{"formula": "3C-SiC", "case": "strontium substitutional on silicon", "xc": "DD-RSH-CAM", "zero-phonon line energy E_ZPL for capture of an electron by the defect with charge +1 [eV]": 1.37, "lattice relaxation energy for electron capture by the +1 charge state [eV]": 0.39, "mean energy of the phonons coupled to electron capture by a center of charge +1 [meV]": 55, "lower bound on the HR factor for electron capture at charge +1": 7.1, "classical electron capture barrier for charge state +1 [eV]": 0.60, "E_em (radiative e⁻ capture, initial charge +1) [eV]": 0.97}